Simulation summary

When the gas-phase dissociation nPrOH → CH2CH2OH + CH3 (parent molecule: 1-propanol) is calculated with ωB97M-V//ωB97X-D3(BJ) (remark: not checked against measurements), the BDE at 0 K is 3.81 eV. We ran PBEsol ΔSCF on r²SCAN+rVV10 geometries on a surface Si atom (bonded to 3 Co and 3 Si, and to C of the adsorbate; 0.6 Å above the adsorbate-free surface's top heavy atom) beside intact adsorbed acetone on bare CoSi2(111), ending in a Si-Co-Si trilayer (coverage 0.91 per nm²) (remark: its lab check passed, but had no case like this; a bond of the surface opens) and found that its Si 2p3/2 XPS peak position on a Fermi-referenced binding-energy scale calibrated with one measured line is 99.48 eV and its Si 2p3/2 CLS relative to the substrate component is -0.10 eV. When gaseous Si(NMe2)3(NEtMe) is calculated with PBE0-D3(BJ), the Si-N bond distance, center to ligand is 1.720 Å, the IAO charge on the central Si is 1.48 e and the atoms-in-molecules (AIM) charge of the central Si atom is 3.15 e. We ran rev-vdW-DF2 on P adatom layer on the (111) face of nickel (in-plane cell area 0.85 nm²) (remark: not checked against measurements) and found that its mean energy of formation per adsorbate from PH₃(g) and H₂(g) at 1.2 per nm² is -1.65 eV, its mean energy of formation per adsorbate from PH₃(g) and H₂(g) at 4.7 per nm² is -1.63 eV, its mean energy of formation per adsorbate from PH₃(g) and H₂(g) at 7.1 per nm² is -1.53 eV, its mean energy of formation per adsorbate from PH₃(g) and H₂(g) at 9.4 per nm² is -1.40 eV, its mean energy of formation per adsorbate from PH₃(g) and H₂(g) at 11.8 per nm² is -1.27 eV and its mean energy of formation per adsorbate from PH₃(g) and H₂(g) at 14.2 per nm² is -1.11 eV. We ran HSE06 on r²SCAN+rVV10 geometries on a free-standing ZrO₂ slab (parent phase: monoclinic P21/c, orientation: (010), cation layers: 6) (after adsorption of 2 HCl per 27 Å² on each of the two surfaces) (remark: this method missed its lab check; sensitive to the arrangement of H; the k-mesh can miss a band edge) and found that its IE from the bulk valence band edge (two-face mean) is 9.26 eV. We ran r²SCAN+rVV10//rev-vdW-DF2 on TaCp(CO)4 adsorbed on Al-terminated Al3Ta(110) (remark: the same calculation in rev-vdW-DF2 missed its lab check) and found that its adsorption energy, with more negative values meaning stronger binding is -0.93 eV and its formation energy relative to Ta(s), CH₄(g), H₂O(g) and H₂(g) is 13.89 eV. We ran RPBE on a Si dangling bond (backed by three Si) near the interface of HfO2 on Si(001) (0.7 Å into the Si from interface 2, the lower (001) face of Si against HfO2, total charge 0, reaction: Si• + NH3 → Si-NH2 + H) (remark: one path at one site in one model; the released atom ends up bonded, not free; not checked against measurements) and found that its EIS − E(DB⁰) − E(NH₃, gas) is 0.15 eV and its energy of the final state with respect to the neutral dangling bond plus free NH₃ is 0.07 eV. We ran transition-state theory on HSE06-D3(BJ)//r²SCAN+rVV10 on the reaction O-[C4H12NSi]* + MoCl5 → O-MoCl4* + [C4H12NSi]Cl at a full inhibitor layer of bis(dimethylamino)dimethylsilane (bound by SiMe2(NMe2)2 + H* → SiC4H12N* + C2H7N; 0.7 per nm²) on methylated a-SiO₂ slab modeling SiOCH, bearing 2.8 Si-CH₃ groups and 1.4 OH groups per nm² (1.45 nm² supercell, gas pressure 10 Pa) (remark: not checked against measurements; its electronic state is in doubt; one patch of a glass that a learned potential made; the adsorbed precursor is ionized, so this holds only at about one per cell; the slab may have a lower form; with estimated vibrations) and found that its log10 of the surface reaction rate constant relative to the adsorbed state, k in s⁻¹, T = 400 °C is -9.8. When 2H-MoSe2 (P63/mmc) with V on 3.12% of the Mo sites (5.0×10²⁰ cm⁻³) (bulk layered crystal, periodic array of neutral dopants, at the undoped r2SCAN+rVV10 lattice, site symmetry -6m2) is calculated with r²SCAN+rVV10 (remark: not checked against measurements), the average bond length around V is 2.478 Å, the magnitude of the V off-centring from the lattice site is 0.00 Å and the ⟨dNN⟩ of the replaced atom in the pure host is 2.530 Å. When an N atom (bonded to 2 C and Si, and to Zn of the surface) of intact adsorbed SiMe3(NMe2) on bare, unpassivated amorphous InGaZnO₄ (adsorbed at a surface density of 0.86 × 10¹⁴ per cm²) is calculated with HSE06 ΔSCF on r²SCAN+rVV10 geometries (remark: its lab check passed, but had no case like this; one small patch, and a learned potential made the glass), the N 1s core ionization energy (relative to the vacuum level of the surface with no adsorbate, calibrated using one experimental peak) is 405.44 eV. We ran rev-vdW-DF2 on 4L MoSe₂ (AbA BaB AbA BaB) (anion positions in capital letters, lowest atomic plane first) (remark: not checked against measurements) and found that its valence-band maximum (VBM) vs. vacuum above the slab is -5.252 eV and its E_CBM − E_vac (top side) is -4.321 eV. When the aqueous-phase scission of the Si-C linkage by HF₂⁻ in the SiF₃-CH₃ cluster representing an organosilicate low-κ dielectric (extra explicit waters: 2, etchant: 1 M, mechanism: associative) is calculated with PBE0-D3(BJ)/SMD//B3LYP-D4 (remark: this method missed its lab check), the G_rel of the reactant complex (RC) at 25 °C, with the infinitely separated reactants set to zero is 29.9 kJ/mol, the Gibbs free energy difference ΔG at 25 °C of transition state 1 (Si-F formation accompanied by H transfer) with respect to the sum of the isolated reactants is 35.5 kJ/mol, the Gibbs free energy of the first intermediate (adduct) relative to the separated reactants at 25 °C is 11.4 kJ/mol, the relative Gibbs energy of the adduct INT2 (25 °C, separated reactants as zero) is 51.7 kJ/mol, the Gibbs energy of the third transition state relative to the separated reactants (Si-C breaks and H transfer, 25 °C) is 123.6 kJ/mol and the Gibbs free energy of the product complex relative to the separated reactants at 25 °C is -100.5 kJ/mol. When an O atom (bonded to 2 In, 1 Ga and 1 Zn; 3.83 Å from the defect) at an O vacancy holding one H (charge +1; as H on metal; the missing O was bonded to 1 In and 2 Zn; nearest metals Zn at 2.0 Å, Zn at 2.2 Å, In at 2.5 Å, Zn at 3.0 Å and In at 3.1 Å) in amorphous 2:1:3 indium-gallium-zinc oxide is calculated with r2SCAN (remark: such values missed their lab check; a learned potential made the glass; the sign means little, as η is near 1), the NQCC C_Q for ¹⁷O is 3.14 MHz and the quadrupolar asymmetry parameter ηQ is 0.94. We ran r²SCAN+rVV10 on single Bi atom on suspended single-layer 1H-MoS₂ with one V_S in the top face (adsorption site on approach from below) (remark: this method missed its lab check) and found that its z − z_mid, with z_mid the mid-plane of the sheet is -4.08 Å. When gaseous VOCl3⁺ (doublet, cation of: trichlorooxovanadium) is calculated with ωB97X-D3(BJ), the Hirshfeld charge q(V) is 0.60 e, the Hirshfeld charge q(O) is -0.12 e, the least positive chlorine partial atomic charge (Hirshfeld) is 0.10 e, the most positive stockholder (Hirshfeld) charge of any Cl atom is 0.21 e, the V Hirshfeld spin population is -0.06 and the O Hirshfeld spin population is 0.01. We ran LDA on perovskite BaTiO₃ with 2 Nb substituting for Ti and 1 Ba vacancy per 8 formula units (most favorable arrangement found, cell and ions relaxed, space group Cm (No. 8), referred to pseudo-cubic axes a ≤ b ≤ c) (remark: not checked against measurements; includes local shifts around the defects) and found that its average polar displacement of Ti along a is 0.061 Å, its site-averaged Ti polar displacement δb is 0.061 Å and its average polar shift of Ti in the c direction is 0.100 Å. When fluorinated (0001)-oriented α-phase Al₂O₃ with 15.3 bridging F nm⁻², loaded with 4.4 HF nm⁻² (surface area of 1.37 nm² per cell) is calculated with r²SCAN+rVV10 (remark: a rebuilt layer, which a real surface needn't reach), the change in the vacuum level from the unmodified surface, with potentials aligned deep in the slab is -0.32 eV. We ran HSE06 on r²SCAN geometries on a Zn atom (bonded to 5 O at 2.01 to 2.25 Å) in amorphous 1:3:2 indium-gallium-zinc oxide (melt-quench model no. 4, without defects) (remark: such values missed their lab check; a learned potential made the glass; the sign means little, as η is near 1) and found that its ⁶⁷Zn quadrupolar coupling constant C_Q is -20.5 MHz. When an unsupported 10-cation-layer slab model of the rutile (P42/mnm) TiO₂ (001) surface (2×2 in-plane cell, uptake of 4 NH₃ per face per 84 Å²) is calculated with r²SCAN+rVV10, the integral adsorption energy per NH₃, starting from the uncovered film (negative for exothermic uptake) is -1.244 eV. When the aqueous cleavage of the Si-Si bond of Si(SiH3)(OH)2-SiH3 (a cluster model of silicon) by water (helped by F⁻) (3 further explicit waters, etchant at 1 mol/L, associative path) is calculated with LC-ωPBE-D3(BJ)/SMD//B3LYP-D4 (remark: this method missed its lab check), the G_rel of the reactant complex (RC) at 25 °C, with the infinitely separated reactants set to zero is 13.7 kJ/mol, the Gibbs free energy difference ΔG at 25 °C of transition state 1 (Si-O formation accompanied by H transfer) with respect to the sum of the isolated reactants is 74.1 kJ/mol, the Gibbs free energy of the first intermediate (adduct) relative to the separated reactants at 25 °C is 71.8 kJ/mol, the G(TS2) − G(separated reactants) for the Si–Si bond-breaking step at 25 °C is 82.7 kJ/mol, the relative Gibbs energy ΔG of INT2 (bond cleaved, incoming group bound to the central atom, 25 °C, separated reactants as zero) is 60.9 kJ/mol and the relative free energy of TS3 (2 H transfers, 25 °C, isolated reactants = 0) is 58.5 kJ/mol. When the gas-phase reaction HfCl3(OMe) → HfCl3 + OMe is calculated with a collision-limit estimate on ωB97M(2)//PBE0-D3(BJ) (remark: not checked against measurements), the log10(k∞,max/s⁻¹) at 200 °C is -38.3, the log10(k∞,max/s⁻¹) at 300 °C is -28.4 and the log10(k∞,max/s⁻¹) at 400 °C is -21.4. We ran rev-vdW-DF2 on outward migration of boron at Ir(111) (1.7 B atoms/nm², from the most stable subsurface site within 2.15 Å of the surface to the most stable surface site) (remark: not checked against measurements) and found that its frequency prefactor evaluated at 300 °C is 9.6e+12 s⁻¹. We ran PBEsol ΔSCF on r²SCAN+rVV10 geometries on a Si atom (in Cl4H2NSi2; bonded to N, Cl and Si, and to N of the surface) of the adsorbed product of the step N-Si(SiCl3)Cl2* + NH3 → N-Si(SiCl3)Cl(NH2)* + HCl (earlier: Si2Cl6 binds at N-H and loses Cl as HCl; SiCl3 = trichlorosilyl) on (0001) surface of β-Si₃N₄ with NH₂ and NH coverages of 6.0 and 6.0 nm⁻² (adsorbed at a surface density of 0.67 × 10¹⁴ per cm²) (remark: its lab check passed, but had no case like this; the product may have lower forms) and found that its Si 2p3/2 core ionization energy (relative to the vacuum level of the surface with no adsorbate, calibrated using one experimental peak) is 105.65 eV and its Si 2p3/2 CLS relative to the substrate component is 1.10 eV. When Pca2_1 ZrO₂:(La,Ti) with 6.25% La and 3.12% Ti on the cation sublattice and 1.56% charge-compensating V_O on the O sublattice (cell and ions relaxed to zero stress, single Zr₂₉La₂TiO₆₃ SQS cell) is calculated with r²SCAN+rVV10 (remark: not checked against measurements), the mean optical dielectric constant is 5.06. We ran r²SCAN+rVV10 on the reaction MoO2Cl2 → MoO2Cl2* (between the inhibitors) at a full inhibitor layer of butanethiol (bound by BuSH → C4H9S* + ½ H2; 5.7 per nm²), less one molecule per cell, on bare Ru(0001) (1.57 nm² cell) (remark: not checked against measurements) and found that its ΔE, separated reactants → adsorbed products is -3.02 eV. When a Re atom occupying a Hf lattice site (Re(Hf)) in baddeleyite-type hafnium oxide (spin state with total moment 0 μB for defect charge -3 and 1 μB for defect charge -4, metastable form of the defect at charge -3) is calculated with HSE06 (remark: one charge is never the lowest (negative U); a lower electronic state was found; such barriers missed their lab check, and real ones can be far lower), the height of the crossing point above the initial-state minimum in the configuration coordinate diagram, electron capture at q = -3 is 0.04 eV and the Marcus barrier height for electron trapping at the defect with charge -3 is 0.04 eV. We ran RPBE at r²SCAN's lattice on the Bi–C complex (Bi(Si)–C(Si)) in diamond cubic silicon (Fd3̄m) (q = +1, C3v) and found that its average C–Si bond length (3 bonds of the defect C, 64-site supercell, single k-point) is 1.988 Å. We ran harmonic transition-state theory on r²SCAN+rVV10//rev-vdW-DF2 on the dissociation of adsorbed (CH₃)₃CNH₂ into adsorbed CH₃C(CH₂)(CH₃)NH₂ and H on NH-precovered Rh(111) (7.9 NH per nm²) (in-plane cell area 1.01 nm²) (remark: the same calculation in rev-vdW-DF2 missed its lab check on clean surfaces' barriers; the layer rearranges into a higher form than its reference, and a lower one may exist; the slab's lower magnetic state isn't used; may be too fast, as any rise to the separated fragments isn't counted) and found that its log10 of the rate constant of the forward reaction in s⁻¹ at 200 °C is -1.4, its log10 of the rate constant of the forward reaction in s⁻¹ at 300 °C is 0.8, its log10 of the rate constant of the forward reaction in s⁻¹ at 400 °C is 2.4 and its log10(reaction probability per collision from the gas) at 300 °C, site blocking by the layer ignored is -10.7. When a shorted capacitor of tetragonal (P4mm) PbTiO3 (001) between Pt(001) electrodes (17 cation planes thick, ending in PbO, at -3% biaxial strain, fcc Pt strained to fit the film, abrupt single-domain model, at the interface that the polarization points toward) is calculated with r²SCAN+rVV10 (remark: not checked against measurements), the interfacial separation (outermost film cations to first electrode plane) is 2.72 Å, the buckling Δz of the first electrode plane is 0.18 Å, the σ_Bader (electrode half next to the interface) is -2.50 e/nm², the Bader atomic charge averaged over the film's outermost O atoms is -1.16 e and the max. height of film O above the film's terminating cation layer is -0.67 Å. When wurtzite Al0.75Sc0.25N with Ca on 8.33% of the cation sites and Ti on 8.33% of the cation sites (stress-free, one quasi-random Al28Sc12Ti4Ca4N48 cell) is calculated with LDA, the longitudinal bulk acoustic wave velocity along the c axis, open circuit is 8.27 km/s. When Si/Ti-terminated FeB-type TiSi(001) with a flat, clean surface (termination whose top layer sits 1.13 Å above the next (Si/Ti) layer, primitive surface unit cell) is calculated with PBEsol + Boltzmann transport (remark: the same calculation in r2SCAN missed its lab check on pure metals), the 1 - p (0 for a specular surface) is 0.246, the current-direction-averaged slope of film resistivity versus inverse thickness per surface, thick-film limit is 12.62 μΩ cm nm, the Δρ·d per surface, thick-film limit, I ∥ [010] is 13.90 μΩ cm nm, the Δρ·d per surface, thick-film limit, I ∥ [100] is 11.38 μΩ cm nm, the diffuse scattering fraction 1 - p before relaxation (0 for specular scattering) is 0.228 and the (ρ − ρ_bulk)·d per surface of a thick film in the fully diffuse limit is 51.36 μΩ cm nm. We ran LDA on a 4-layer stack of H-MoTe2 in AbA BcB CaC AbA stacking (anion positions in capital letters, lowest atomic plane first) (remark: not checked against measurements) and found that its valence-band maximum (VBM) vs. vacuum above the slab is -5.075 eV and its E_CBM − E_vac (top side) is -4.320 eV.